First-principles data

When In_P near the Al2O3/In-terminated InP(001) interface (7.8 Å into the InP from interface 2, the lower cation-terminated (001) face of InP against Al2O3, at a site bonded to 4 In) is calculated with HSE06 (remark: one site in one model; one charge is only metastable; this method missed its lab check), the transition level above valence band of InP (-1/-2) is 1.36 eV, the transition level below conduction band of InP (-1/-2) is -0.04 eV, the transition level above valence band of amorphous Al2O3 (-1/-2) is 2.60 eV and the transition level below conduction band of amorphous Al2O3 (-1/-2) is 2.83 eV.